Relaxed structures from a DFT study of O on C's site at the threading edge (a-type) dislocation in SiC (P63mc)

They can include metastable forms and reference structures, such as a clean host or a free molecule. Learned potentials proposed many of the starting structures, and made any amorphous part.

The defect in the perfect supercell (C239OSi240, charge +1, net moment 1 μB), relaxed in r2SCAN:
480
Lattice="15.3883 -15.992 0 15.3883 15.992 0 0 0 10.0766" pbc="T T T"
Si 13.84 -13.321 0.007
Si 12.308 -10.66 0
Si 15.392 -10.66 0.001
Si 18.462 -10.66 0.001
Si 7.693 -7.995 -0.001
Si 10.771 -7.996 -0.001
Si 13.851 -7.998 -0.001
Si 16.927 -7.995 -0.001
Si 20.003 -7.998 -0.001
Si 6.154 -5.328 -0.001
Si 4.619 -2.662 0.001
Si 7.695 -2.666 -0.001
Si 26.159 -2.666 -0.001
Si 6.154 -0.004 0.001
Si 9.231 -0.001 -0.001
Si 24.623 -0.001 -0.001
Si 27.7 -0.004 0.001
Si 4.625 2.671 0.007
Si 7.697 2.667 0
Si 10.773 2.665 -0.001
Si 16.927 2.664 -0.001
Si 20.004 2.665 -0.001
Si 23.081 2.665 -0.001
Si 26.157 2.667 0
Si 6.158 5.332 0
Si 9.235 5.332 -0.001
Si 12.311 5.33 -0.001
Si 15.388 5.33 -0.001
Si 18.466 5.33 -0.001
Si 21.543 5.33 -0.001
Si 24.619 5.332 -0.001
Si 7.695 7.996 -0.001
Si 13.85 7.995 -0.001
Si 16.927 7.994 -0.001
Si 20.004 7.995 -0.001
Si 12.311 10.664 -0.001
Si 15.389 10.659 0
Si 18.465 10.659 0
Si 13.846 13.33 0.001
Si 16.927 13.316 0.007
Si 16.927 -13.28 0.05
Si 3.119 -0.024 0.05
Si 30.736 -0.023 0.05
C 13.845 -13.324 1.887
C 16.927 -13.329 1.898
C 12.309 -10.661 1.888
C 15.387 -10.664 1.885
C 18.467 -10.664 1.885
C 7.693 -7.995 1.887
C 10.77 -7.996 1.887
C 13.849 -7.998 1.887
C 16.927 -7.998 1.887
C 20.005 -7.998 1.887
C 6.153 -5.33 1.887
C 9.231 -5.33 1.887
C 12.31 -5.332 1.887
C 15.388 -5.332 1.887
C 18.466 -5.332 1.887
C 21.544 -5.332 1.887
C 24.623 -5.33 1.887
C 4.614 -2.665 1.885
C 7.692 -2.664 1.887
C 10.771 -2.666 1.887
C 13.849 -2.666 1.887
C 16.927 -2.666 1.887
C 20.005 -2.666 1.887
C 23.084 -2.665 1.887
C 26.162 -2.664 1.887
C 0.002 0.001 1.898
C 3.075 0.001 1.898
C 6.154 0.002 1.885
C 9.232 0.001 1.887
C 12.31 0 1.887
C 15.388 -0.001 1.888
C 18.466 -0.001 1.888
C 21.544 0 1.887
C 24.622 0.001 1.887
C 27.7 0.002 1.885
C 4.62 2.668 1.887
C 7.695 2.666 1.888
C 10.772 2.665 1.887
C 13.849 2.665 1.888
C 16.927 2.665 1.888
C 20.005 2.665 1.888
C 23.082 2.665 1.888
C 26.159 2.666 1.888
C 6.157 5.331 1.888
C 9.234 5.331 1.887
C 12.311 5.331 1.888
C 15.388 5.33 1.888
C 18.466 5.33 1.888
C 21.543 5.331 1.888
C 24.62 5.331 1.887
C 7.695 7.996 1.887
C 10.773 7.997 1.887
C 13.85 7.996 1.887
C 16.927 7.995 1.888
C 20.004 7.996 1.888
C 12.312 10.662 1.887
C 15.389 10.66 1.888
C 18.465 10.66 1.888
C 13.852 13.327 1.885
C 16.927 13.322 1.887
Si 15.374 -14.207 2.527
Si 13.844 -11.544 2.521
Si 16.927 -11.533 2.524
Si 9.231 -8.884 2.519
Si 12.308 -8.882 2.519
Si 15.387 -8.881 2.519
Si 18.467 -8.881 2.519
Si 21.546 -8.882 2.519
Si 7.694 -6.22 2.519
Si 10.771 -6.218 2.519
Si 13.849 -6.218 2.519
Si 16.927 -6.218 2.519
Si 20.005 -6.218 2.519
Si 23.083 -6.218 2.519
Si 6.157 -3.557 2.519
Si 9.234 -3.554 2.519
Si 12.311 -3.554 2.519
Si 15.388 -3.554 2.519
Si 18.466 -3.554 2.519
Si 21.543 -3.554 2.519
Si 24.62 -3.554 2.519
Si 1.539 -0.905 2.527
Si 4.631 -0.897 2.525
Si 7.698 -0.889 2.519
Si 10.773 -0.889 2.519
Si 13.85 -0.889 2.519
Si 16.927 -0.889 2.519
Si 20.004 -0.889 2.519
Si 23.081 -0.889 2.519
Si 26.156 -0.889 2.519
Si 29.223 -0.897 2.524
Si 3.092 1.785 2.527
Si 6.163 1.779 2.521
Si 9.236 1.777 2.519
Si 12.312 1.776 2.519
Si 15.389 1.776 2.519
Si 18.465 1.776 2.519
Si 21.542 1.776 2.519
Si 24.618 1.777 2.519
Si 27.692 1.779 2.521
Si 4.622 4.448 2.521
Si 7.698 4.444 2.52
Si 10.774 4.442 2.519
Si 13.85 4.441 2.519
Si 16.927 4.441 2.519
Si 20.004 4.441 2.519
Si 23.08 4.442 2.519
Si 26.156 4.444 2.519
Si 9.235 7.108 2.519
Si 12.311 7.106 2.519
Si 15.388 7.105 2.519
Si 18.466 7.105 2.519
Si 21.543 7.106 2.519
Si 10.772 9.772 2.519
Si 13.849 9.77 2.519
Si 16.927 9.769 2.52
Si 20.005 9.77 2.519
Si 12.308 12.435 2.519
Si 15.386 12.431 2.521
Si 18.468 12.431 2.521
C 15.377 -14.208 4.405
C 13.848 -11.548 4.414
C 16.927 -11.544 4.405
C 9.232 -8.884 4.413
C 12.309 -8.884 4.413
C 15.387 -8.885 4.414
C 18.467 -8.885 4.414
C 21.545 -8.884 4.413
C 7.693 -6.219 4.413
C 10.77 -6.219 4.413
C 13.849 -6.22 4.413
C 16.927 -6.22 4.413
C 20.005 -6.22 4.413
C 23.084 -6.219 4.413
C 6.154 -3.554 4.414
C 9.232 -3.553 4.413
C 12.31 -3.554 4.413
C 15.388 -3.555 4.413
C 18.466 -3.555 4.413
C 21.544 -3.554 4.413
C 24.622 -3.553 4.413
C 1.539 -0.901 4.405
C 4.621 -0.891 4.405
C 7.693 -0.888 4.414
C 10.771 -0.888 4.413
C 13.849 -0.889 4.413
C 16.927 -0.889 4.413
C 20.005 -0.889 4.413
C 23.083 -0.889 4.413
C 26.16 -0.888 4.414
C 29.233 -0.891 4.405
C 3.089 1.784 4.405
C 6.157 1.777 4.414
C 9.234 1.777 4.413
C 12.311 1.776 4.413
C 15.388 1.776 4.413
C 18.466 1.776 4.413
C 21.543 1.776 4.413
C 24.62 1.777 4.413
C 27.697 1.777 4.414
C 4.618 4.444 4.414
C 7.695 4.443 4.413
C 10.772 4.442 4.413
C 13.85 4.442 4.413
C 16.927 4.441 4.413
C 20.004 4.442 4.413
C 23.082 4.442 4.413
C 26.159 4.443 4.413
C 9.234 7.108 4.413
C 12.311 7.107 4.413
C 15.388 7.107 4.413
C 18.466 7.107 4.413
C 21.543 7.107 4.413
C 10.773 9.773 4.413
C 13.85 9.772 4.413
C 16.927 9.772 4.413
C 20.004 9.772 4.413
C 12.312 12.438 4.414
C 15.388 12.436 4.414
C 18.466 12.436 4.414
Si 13.841 -13.322 5.034
Si 16.927 -13.33 5.016
Si 12.306 -10.658 5.037
Si 15.386 -10.659 5.036
Si 18.467 -10.659 5.036
Si 7.692 -7.996 5.037
Si 10.769 -7.995 5.037
Si 13.847 -7.994 5.037
Si 16.927 -7.995 5.037
Si 20.007 -7.994 5.037
Si 6.155 -5.333 5.037
Si 9.232 -5.331 5.037
Si 12.31 -5.33 5.037
Si 15.388 -5.33 5.037
Si 18.466 -5.33 5.037
Si 21.544 -5.33 5.037
Si 24.622 -5.331 5.037
Si 4.617 -2.667 5.036
Si 7.695 -2.666 5.037
Si 10.772 -2.665 5.037
Si 13.849 -2.665 5.037
Si 16.927 -2.666 5.037
Si 20.005 -2.665 5.037
Si 23.082 -2.665 5.037
Si 26.159 -2.666 5.037
Si 0.003 0.002 5.016
Si 3.075 0.002 5.016
Si 6.158 0 5.036
Si 9.235 0 5.037
Si 12.312 0 5.037
Si 15.388 -0.001 5.037
Si 18.465 -0.001 5.037
Si 21.542 0 5.037
Si 24.619 0 5.037
Si 27.696 0 5.036
Si 4.624 2.67 5.034
Si 7.699 2.667 5.037
Si 10.774 2.666 5.037
Si 13.85 2.665 5.037
Si 16.927 2.664 5.037
Si 20.003 2.665 5.037
Si 23.079 2.666 5.037
Si 26.155 2.667 5.037
Si 6.16 5.334 5.037
Si 9.236 5.332 5.037
Si 12.312 5.33 5.037
Si 15.389 5.329 5.037
Si 18.465 5.329 5.037
Si 21.542 5.33 5.037
Si 24.618 5.332 5.037
Si 7.697 7.997 5.037
Si 10.773 7.996 5.037
Si 13.85 7.993 5.037
Si 16.927 7.993 5.037
Si 20.004 7.993 5.037
Si 12.311 10.659 5.037
Si 15.388 10.656 5.037
Si 18.466 10.656 5.037
Si 13.849 13.325 5.036
Si 16.927 13.318 5.034
C 13.851 -13.328 6.928
C 16.927 -13.277 6.912
C 12.31 -10.662 6.926
C 15.387 -10.662 6.928
C 18.467 -10.662 6.928
C 7.693 -7.996 6.926
C 10.771 -7.996 6.926
C 13.849 -7.997 6.926
C 16.927 -7.998 6.926
C 20.005 -7.997 6.926
C 6.154 -5.33 6.926
C 9.232 -5.33 6.926
C 12.31 -5.331 6.926
C 15.388 -5.332 6.926
C 18.466 -5.332 6.926
C 21.544 -5.331 6.926
C 24.622 -5.33 6.926
C 4.615 -2.666 6.928
C 7.692 -2.664 6.926
C 10.771 -2.666 6.926
C 13.849 -2.666 6.926
C 16.927 -2.666 6.926
C 20.005 -2.666 6.926
C 23.083 -2.665 6.926
C 26.162 -2.664 6.926
C 3.121 -0.025 6.912
C 6.155 0.002 6.928
C 9.232 0 6.926
C 12.31 0 6.926
C 15.388 -0.001 6.926
C 18.466 -0.001 6.926
C 21.544 0 6.926
C 24.622 0 6.926
C 27.699 0.002 6.928
C 30.733 -0.025 6.912
C 4.614 2.664 6.928
C 7.694 2.666 6.926
C 10.772 2.665 6.926
C 13.849 2.665 6.926
C 16.927 2.665 6.926
C 20.005 2.665 6.926
C 23.082 2.665 6.926
C 26.16 2.666 6.926
C 6.156 5.33 6.926
C 9.234 5.331 6.926
C 12.311 5.331 6.926
C 15.388 5.33 6.926
C 18.466 5.33 6.926
C 21.543 5.331 6.926
C 24.62 5.331 6.926
C 7.695 7.996 6.926
C 10.773 7.996 6.926
C 13.85 7.996 6.926
C 16.927 7.996 6.926
C 20.004 7.996 6.926
C 12.312 10.662 6.926
C 15.389 10.661 6.926
C 18.465 10.661 6.926
C 13.851 13.326 6.928
C 16.927 13.329 6.928
Si 1.539 0.889 7.069
Si 12.306 -12.436 7.555
Si 15.384 -12.433 7.552
Si 18.47 -12.433 7.552
Si 10.769 -9.772 7.557
Si 13.846 -9.771 7.554
Si 16.927 -9.772 7.555
Si 20.008 -9.771 7.554
Si 9.231 -7.107 7.557
Si 12.309 -7.107 7.557
Si 15.388 -7.107 7.556
Si 18.466 -7.107 7.556
Si 21.545 -7.107 7.557
Si 4.616 -4.446 7.554
Si 7.694 -4.443 7.556
Si 10.771 -4.442 7.557
Si 13.849 -4.442 7.557
Si 16.927 -4.442 7.557
Si 20.005 -4.442 7.557
Si 23.083 -4.442 7.557
Si 26.16 -4.443 7.556
Si 3.08 -1.783 7.552
Si 6.156 -1.777 7.555
Si 9.234 -1.777 7.556
Si 12.311 -1.777 7.557
Si 15.388 -1.777 7.557
Si 18.466 -1.777 7.557
Si 21.543 -1.777 7.557
Si 24.62 -1.777 7.556
Si 27.698 -1.777 7.555
Si 4.623 0.889 7.553
Si 7.697 0.89 7.554
Si 10.773 0.889 7.557
Si 13.85 0.888 7.557
Si 16.927 0.888 7.557
Si 20.004 0.888 7.557
Si 23.081 0.889 7.557
Si 26.157 0.89 7.554
Si 29.231 0.889 7.552
Si 6.16 3.556 7.555
Si 9.236 3.555 7.557
Si 12.312 3.553 7.557
Si 15.389 3.553 7.557
Si 18.465 3.553 7.557
Si 21.542 3.553 7.557
Si 24.618 3.555 7.557
Si 7.697 6.22 7.557
Si 10.774 6.219 7.557
Si 13.85 6.218 7.557
Si 16.927 6.217 7.557
Si 20.004 6.218 7.557
Si 23.08 6.219 7.557
Si 9.234 8.885 7.557
Si 12.311 8.883 7.557
Si 15.389 8.882 7.557
Si 18.465 8.882 7.557
Si 21.543 8.883 7.557
Si 13.849 11.546 7.554
Si 16.927 11.545 7.555
Si 15.386 14.209 7.552
C 13.853 -9.784 9.45
C 20.001 -9.784 9.45
C 4.609 -4.433 9.45
C 7.683 0.89 9.45
C 26.171 0.89 9.45
C 13.857 11.559 9.45
C 15.401 -12.474 9.452
C 18.453 -12.474 9.452
C 12.313 -12.44 9.451
C 10.772 -9.774 9.451
C 16.927 -9.78 9.451
C 9.232 -7.107 9.451
C 12.312 -7.111 9.451
C 15.389 -7.111 9.451
C 18.465 -7.111 9.451
C 21.542 -7.112 9.451
C 7.691 -4.44 9.451
C 10.771 -4.443 9.451
C 13.849 -4.444 9.451
C 16.927 -4.444 9.451
C 20.005 -4.444 9.451
C 23.083 -4.443 9.451
C 26.162 -4.44 9.451
C 6.15 -1.774 9.451
C 9.23 -1.776 9.451
C 12.309 -1.778 9.451
C 15.388 -1.778 9.452
C 18.466 -1.778 9.451
C 21.545 -1.778 9.451
C 24.624 -1.776 9.451
C 27.704 -1.774 9.451
C 3.053 -1.748 9.452
C 4.579 0.895 9.452
C 10.767 0.888 9.451
C 13.848 0.888 9.452
C 16.927 0.888 9.452
C 20.006 0.888 9.452
C 23.087 0.888 9.451
C 29.275 0.895 9.452
C 6.152 3.552 9.451
C 9.232 3.554 9.451
C 12.31 3.554 9.452
C 15.388 3.553 9.452
C 18.466 3.553 9.452
C 21.544 3.554 9.452
C 24.622 3.554 9.451
C 7.693 6.218 9.451
C 10.772 6.22 9.451
C 13.85 6.22 9.452
C 16.927 6.219 9.452
C 20.004 6.22 9.452
C 23.082 6.22 9.451
C 9.234 8.885 9.451
C 12.313 8.888 9.451
C 15.389 8.886 9.451
C 18.465 8.886 9.451
C 21.541 8.888 9.451
C 16.927 11.553 9.451
C 15.413 14.244 9.452
O 1.539 0.888 9.73
Si 9.233 -5.331 10.075
Si 12.311 -5.332 10.075
Si 15.388 -5.331 10.075
Si 18.466 -5.331 10.075
Si 21.543 -5.332 10.075
Si 24.621 -5.331 10.075
Si 10.772 -2.666 10.075
Si 13.849 -2.666 10.075
Si 16.927 -2.666 10.075
Si 20.005 -2.666 10.075
Si 23.082 -2.666 10.075
Si 12.31 -0.001 10.075
Si 15.388 -0.001 10.075
Si 18.466 -0.001 10.075
Si 21.544 -0.001 10.075
Si 13.85 2.665 10.075
Si 10.773 7.997 10.075

The defect in the perfect supercell (C239OSi240, charge +1, net moment 1 μB), relaxed in r2SCAN:
480
Lattice="15.3883 -15.992 0 15.3883 15.992 0 0 0 10.0766" pbc="T T T"
Si 13.854 -13.316 0.007
Si 12.311 -10.654 0.004
Si 15.38 -10.62 0.016
Si 18.474 -10.62 0.016
Si 10.772 -7.992 0.001
Si 13.844 -7.977 0.006
Si 16.927 -7.977 0.008
Si 20.01 -7.978 0.006
Si 23.082 -7.992 0.001
Si 12.308 -5.322 0.001
Si 15.387 -5.32 0.003
Si 18.467 -5.32 0.003
Si 21.546 -5.322 0.001
Si 13.848 -2.66 0
Si 16.927 -2.66 0.001
Si 20.006 -2.66 0
Si 15.387 0.002 -0.001
Si 18.467 0.002 -0.001
Si 4.612 2.676 0.008
Si 7.69 2.668 -0.001
Si 26.164 2.668 -0.001
Si 6.154 5.338 0.004
Si 9.231 5.331 0
Si 24.623 5.331 0
Si 16.927 -13.071 0.112
C 0.028 0.01 1.849
C 3.05 0.01 1.849
C 13.856 -13.323 1.891
C 16.927 -13.288 1.95
C 12.313 -10.658 1.892
C 15.387 -10.646 1.905
C 18.466 -10.645 1.905
C 7.695 -7.997 1.887
C 10.772 -7.994 1.889
C 13.848 -7.986 1.894
C 16.927 -7.985 1.897
C 20.006 -7.986 1.894
C 23.082 -7.994 1.889
C 6.155 -5.333 1.884
C 9.232 -5.329 1.887
C 12.309 -5.325 1.89
C 15.387 -5.323 1.892
C 18.467 -5.323 1.892
C 21.545 -5.325 1.89
C 24.622 -5.329 1.887
C 4.614 -2.67 1.881
C 7.691 -2.665 1.884
C 10.768 -2.662 1.887
C 13.847 -2.661 1.889
C 16.927 -2.66 1.889
C 20.007 -2.661 1.889
C 23.085 -2.662 1.887
C 26.163 -2.665 1.884
C 6.145 0.003 1.88
C 9.226 0.002 1.885
C 12.306 0.002 1.887
C 15.387 0.002 1.888
C 18.467 0.002 1.888
C 21.548 0.002 1.887
C 24.628 0.002 1.885
C 27.709 0.003 1.88
C 4.61 2.669 1.891
C 7.689 2.667 1.887
C 10.768 2.666 1.887
C 13.847 2.665 1.887
C 16.927 2.665 1.887
C 20.007 2.665 1.887
C 23.086 2.666 1.887
C 26.165 2.667 1.887
C 6.153 5.334 1.892
C 9.23 5.331 1.888
C 12.308 5.329 1.887
C 15.387 5.328 1.886
C 18.467 5.328 1.886
C 21.546 5.329 1.887
C 24.624 5.331 1.888
C 10.77 7.995 1.887
C 13.848 7.992 1.885
C 16.927 7.991 1.884
C 20.006 7.992 1.885
C 12.311 10.659 1.884
C 15.388 10.654 1.882
C 18.466 10.654 1.882
C 13.852 13.322 1.881
C 16.927 13.317 1.88
Si 15.391 -14.204 2.52
Si 13.85 -11.539 2.527
Si 9.234 -8.884 2.519
Si 12.311 -8.878 2.523
Si 15.386 -8.867 2.531
Si 18.468 -8.867 2.531
Si 21.543 -8.878 2.523
Si 7.696 -6.221 2.517
Si 10.772 -6.216 2.52
Si 13.848 -6.209 2.523
Si 16.927 -6.207 2.525
Si 20.006 -6.209 2.523
Si 23.082 -6.216 2.52
Si 6.158 -3.559 2.515
Si 9.233 -3.553 2.517
Si 24.621 -3.553 2.517
Si 12.309 -3.549 2.52
Si 15.388 -3.546 2.521
Si 18.466 -3.546 2.521
Si 21.545 -3.549 2.52
Si 1.539 -0.904 2.508
Si 4.615 -0.893 2.5
Si 7.692 -0.889 2.514
Si 10.769 -0.886 2.517
Si 13.848 -0.885 2.519
Si 16.927 -0.884 2.52
Si 20.006 -0.885 2.519
Si 23.085 -0.886 2.517
Si 26.162 -0.889 2.514
Si 29.239 -0.893 2.5
Si 3.075 1.788 2.52
Si 6.154 1.781 2.518
Si 9.231 1.778 2.518
Si 12.309 1.778 2.518
Si 15.387 1.778 2.518
Si 18.467 1.778 2.518
Si 21.545 1.778 2.518
Si 24.623 1.778 2.518
Si 27.7 1.781 2.518
Si 7.693 4.445 2.521
Si 10.77 4.442 2.519
Si 13.848 4.441 2.518
Si 16.927 4.44 2.518
Si 20.006 4.441 2.518
Si 23.084 4.442 2.519
Si 26.161 4.445 2.521
Si 4.616 4.453 2.527
Si 9.231 7.108 2.519
Si 12.308 7.104 2.517
Si 15.387 7.103 2.516
Si 18.467 7.103 2.516
Si 21.546 7.104 2.517
Si 10.77 9.771 2.517
Si 13.847 9.766 2.515
Si 16.927 9.764 2.514
Si 20.007 9.766 2.515
Si 12.307 12.433 2.515
Si 15.386 12.425 2.513
Si 18.468 12.425 2.513
Si 16.927 -11.514 2.558
C 15.39 -14.22 4.416
C 13.853 -11.547 4.421
C 9.235 -8.884 4.414
C 12.312 -8.882 4.418
C 15.388 -8.877 4.425
C 18.465 -8.877 4.425
C 21.542 -8.882 4.418
C 7.695 -6.22 4.411
C 10.772 -6.217 4.414
C 13.849 -6.213 4.418
C 16.927 -6.212 4.419
C 20.005 -6.213 4.418
C 23.082 -6.217 4.414
C 6.155 -3.557 4.408
C 9.231 -3.553 4.412
C 24.623 -3.553 4.412
C 12.309 -3.55 4.414
C 15.387 -3.548 4.416
C 18.466 -3.548 4.416
C 21.545 -3.55 4.414
C 1.539 -0.894 4.4
C 4.61 -0.891 4.397
C 7.688 -0.888 4.409
C 10.767 -0.886 4.412
C 13.847 -0.885 4.414
C 16.927 -0.885 4.414
C 20.007 -0.885 4.414
C 23.087 -0.886 4.412
C 26.166 -0.888 4.409
C 29.244 -0.891 4.397
C 3.076 1.772 4.416
C 6.151 1.778 4.412
C 9.229 1.778 4.412
C 12.307 1.778 4.413
C 15.387 1.778 4.413
C 18.467 1.778 4.413
C 21.546 1.778 4.413
C 24.625 1.778 4.412
C 27.703 1.778 4.412
C 4.613 4.445 4.421
C 7.69 4.444 4.415
C 10.769 4.442 4.413
C 13.848 4.442 4.412
C 16.927 4.442 4.412
C 20.006 4.442 4.412
C 23.085 4.442 4.413
C 26.163 4.444 4.415
C 9.231 7.108 4.414
C 12.308 7.106 4.412
C 15.387 7.105 4.411
C 18.467 7.105 4.411
C 21.546 7.106 4.412
C 10.77 9.772 4.411
C 13.848 9.769 4.409
C 16.927 9.768 4.409
C 20.006 9.769 4.409
C 12.311 12.435 4.408
C 15.388 12.431 4.406
C 18.466 12.431 4.406
C 16.927 -11.542 4.454
Si 13.848 -13.322 5.037
Si 16.927 -13.332 5.049
Si 12.31 -10.656 5.042
Si 7.695 -7.998 5.036
Si 10.772 -7.993 5.039
Si 13.848 -7.988 5.043
Si 16.927 -7.986 5.046
Si 20.006 -7.988 5.043
Si 6.157 -5.336 5.033
Si 9.233 -5.33 5.036
Si 12.309 -5.326 5.039
Si 15.388 -5.323 5.042
Si 18.466 -5.323 5.042
Si 21.544 -5.326 5.039
Si 24.621 -5.33 5.036
Si 4.617 -2.675 5.025
Si 7.694 -2.667 5.033
Si 10.77 -2.663 5.037
Si 13.848 -2.661 5.039
Si 16.927 -2.66 5.039
Si 20.006 -2.661 5.039
Si 23.084 -2.663 5.037
Si 26.16 -2.667 5.033
Si 3.079 -0.008 5.019
Si 6.154 0 5.028
Si 9.231 0.002 5.035
Si 12.309 0.002 5.037
Si 15.387 0.003 5.037
Si 18.467 0.003 5.037
Si 21.546 0.002 5.037
Si 24.623 0.002 5.035
Si 27.7 0 5.028
Si 4.618 2.67 5.037
Si 7.694 2.668 5.036
Si 10.77 2.666 5.036
Si 13.848 2.665 5.037
Si 16.927 2.665 5.037
Si 20.006 2.665 5.037
Si 23.084 2.666 5.036
Si 26.16 2.668 5.036
Si 6.156 5.335 5.042
Si 9.232 5.332 5.038
Si 12.309 5.329 5.036
Si 15.388 5.328 5.036
Si 18.466 5.328 5.036
Si 21.545 5.329 5.036
Si 24.622 5.332 5.038
Si 7.694 7.999 5.039
Si 10.77 7.994 5.036
Si 13.848 7.991 5.035
Si 16.927 7.989 5.034
Si 20.006 7.991 5.035
Si 12.309 10.656 5.033
Si 15.387 10.651 5.031
Si 18.467 10.651 5.031
Si 13.848 13.317 5.025
Si 16.927 13.313 5.025
Si 15.387 15.984 5.019
Si 15.385 -10.65 5.055
Si 18.469 -10.65 5.055
C 13.854 -13.325 6.929
C 12.314 -10.659 6.931
C 15.389 -10.66 6.941
C 18.465 -10.66 6.941
C 7.696 -7.998 6.925
C 10.773 -7.994 6.928
C 13.85 -7.991 6.932
C 16.927 -7.99 6.934
C 20.004 -7.991 6.932
C 23.081 -7.994 6.928
C 6.157 -5.336 6.921
C 9.233 -5.33 6.925
C 12.31 -5.327 6.928
C 15.388 -5.325 6.93
C 18.466 -5.325 6.93
C 21.544 -5.327 6.928
C 24.621 -5.33 6.925
C 4.619 -2.675 6.915
C 7.692 -2.666 6.922
C 10.769 -2.663 6.925
C 13.848 -2.662 6.927
C 16.927 -2.662 6.928
C 20.006 -2.662 6.927
C 23.085 -2.663 6.925
C 26.162 -2.666 6.922
C 3.081 -0.019 6.921
C 6.147 -0.003 6.92
C 9.227 0.001 6.924
C 12.306 0.002 6.926
C 15.387 0.002 6.926
C 18.467 0.002 6.926
C 21.547 0.001 6.926
C 24.627 0.001 6.924
C 27.707 -0.003 6.92
C 4.611 2.667 6.929
C 7.689 2.666 6.925
C 10.768 2.665 6.925
C 13.847 2.665 6.925
C 16.927 2.665 6.925
C 20.007 2.665 6.925
C 23.086 2.665 6.925
C 26.165 2.666 6.925
C 6.152 5.333 6.931
C 9.229 5.331 6.926
C 12.308 5.329 6.925
C 15.387 5.328 6.924
C 18.467 5.328 6.924
C 21.546 5.329 6.925
C 24.624 5.331 6.926
C 10.769 7.994 6.925
C 13.848 7.992 6.923
C 16.927 7.991 6.923
C 20.006 7.992 6.923
C 12.308 10.656 6.921
C 15.387 10.653 6.92
C 18.467 10.653 6.92
C 13.847 13.317 6.915
C 16.927 13.315 6.917
C 15.384 15.973 6.921
C 16.927 -13.362 6.983
Si 4.62 -4.456 7.549
Si 3.083 -1.808 7.542
Si 6.156 -1.782 7.55
Si 27.698 -1.782 7.55
Si 1.539 0.827 7.48
Si 4.617 0.891 7.541
Si 29.237 0.891 7.541
Si 13.846 11.536 7.549
Si 16.927 11.531 7.549
Si 15.382 14.185 7.542
Si 12.309 -12.434 7.559
Si 15.382 -12.431 7.57
Si 18.472 -12.431 7.57
Si 10.771 -9.77 7.56
Si 13.847 -9.764 7.567
Si 16.927 -9.762 7.568
Si 20.007 -9.764 7.567
Si 9.233 -7.107 7.557
Si 12.309 -7.102 7.561
Si 15.387 -7.099 7.563
Si 18.467 -7.099 7.563
Si 21.545 -7.102 7.561
Si 7.695 -4.445 7.554
Si 10.771 -4.44 7.557
Si 13.848 -4.437 7.56
Si 16.927 -4.436 7.561
Si 20.006 -4.437 7.56
Si 23.083 -4.44 7.557
Si 26.159 -4.445 7.554
Si 9.232 -1.776 7.555
Si 12.309 -1.774 7.557
Si 15.387 -1.774 7.558
Si 18.466 -1.774 7.558
Si 21.545 -1.774 7.557
Si 24.622 -1.776 7.555
Si 7.691 0.89 7.552
Si 10.769 0.889 7.556
Si 13.848 0.889 7.557
Si 16.927 0.889 7.557
Si 20.006 0.889 7.557
Si 23.085 0.889 7.556
Si 26.163 0.89 7.552
Si 6.156 3.558 7.559
Si 9.231 3.555 7.557
Si 12.309 3.552 7.556
Si 15.387 3.551 7.556
Si 18.466 3.551 7.556
Si 21.545 3.552 7.556
Si 24.622 3.555 7.557
Si 7.694 6.222 7.56
Si 10.77 6.217 7.556
Si 13.848 6.214 7.555
Si 16.927 6.213 7.555
Si 20.006 6.214 7.555
Si 23.084 6.217 7.556
Si 9.232 8.885 7.557
Si 12.309 8.878 7.554
Si 15.387 8.874 7.553
Si 18.467 8.874 7.553
Si 21.545 8.878 7.554
O 1.539 0.475 9.276
C 4.619 -4.458 9.444
C 7.692 -4.443 9.449
C 26.162 -4.443 9.449
C 3.084 -1.816 9.441
C 6.149 -1.779 9.446
C 9.228 -1.775 9.449
C 24.626 -1.775 9.449
C 27.705 -1.779 9.446
C 4.569 0.893 9.437
C 7.675 0.89 9.447
C 26.178 0.89 9.447
C 29.285 0.893 9.437
C 13.848 6.214 9.45
C 16.927 6.213 9.449
C 20.006 6.214 9.45
C 12.308 8.878 9.449
C 15.387 8.875 9.447
C 18.467 8.875 9.447
C 21.546 8.878 9.449
C 13.847 11.534 9.444
C 16.927 11.531 9.444
C 15.381 14.176 9.441
C 12.318 -12.438 9.454
C 15.364 -12.393 9.461
C 18.49 -12.393 9.461
C 10.773 -9.772 9.454
C 13.842 -9.752 9.461
C 16.927 -9.756 9.462
C 20.012 -9.752 9.461
C 9.233 -7.107 9.452
C 12.307 -7.098 9.455
C 15.387 -7.098 9.458
C 18.467 -7.098 9.458
C 21.547 -7.098 9.455
C 10.768 -4.438 9.452
C 13.847 -4.437 9.454
C 16.927 -4.436 9.455
C 20.007 -4.437 9.454
C 23.085 -4.438 9.452
C 12.307 -1.774 9.451
C 15.387 -1.774 9.453
C 18.467 -1.774 9.453
C 21.547 -1.774 9.451
C 10.763 0.889 9.45
C 13.845 0.889 9.451
C 16.927 0.889 9.451
C 20.008 0.889 9.451
C 23.091 0.889 9.45
C 6.148 3.554 9.454
C 9.227 3.553 9.451
C 12.307 3.552 9.451
C 15.387 3.551 9.45
C 18.467 3.551 9.45
C 21.547 3.552 9.451
C 24.627 3.553 9.451
C 7.692 6.22 9.454
C 10.769 6.217 9.451
C 23.085 6.217 9.451
C 9.233 8.885 9.452
Si 7.696 -8 10.075
Si 6.16 -5.341 10.072
Si 9.233 -5.33 10.075
Si 24.62 -5.33 10.075
Si 4.63 -2.693 10.071
Si 7.695 -2.667 10.072
Si 10.77 -2.662 10.075
Si 23.084 -2.662 10.075
Si 26.159 -2.667 10.072
Si 3.119 -0.079 10.062
Si 6.145 -0.005 10.071
Si 9.225 0 10.073
Si 12.306 0.002 10.075
Si 21.547 0.002 10.075
Si 24.628 0 10.073
Si 27.709 -0.005 10.071
Si 10.768 2.665 10.075
Si 13.847 2.664 10.075
Si 16.927 2.664 10.075
Si 20.006 2.664 10.075
Si 23.086 2.665 10.075
Si 12.308 5.328 10.075
Si 15.387 5.326 10.074
Si 18.467 5.326 10.074
Si 21.546 5.328 10.075
Si 10.769 7.992 10.075
Si 13.847 7.988 10.073
Si 16.927 7.987 10.072
Si 20.007 7.988 10.073
Si 15.385 10.645 10.071
Si 18.469 10.645 10.071
Si 12.306 10.651 10.072
Si 13.836 13.298 10.071
Si 16.927 13.291 10.072
Si 15.346 15.913 10.062
